Computed values

Crystal & Space group & Method & Remark & Density of electronic states g(E) within roughly 0.4 eV on either side of the Fermi level [states/eV per atom] \\
\hline
Ir$_2$O$_7$Sr$_3$ & Ccce & DFT (PBEsol) & doubtful & 0.513 \\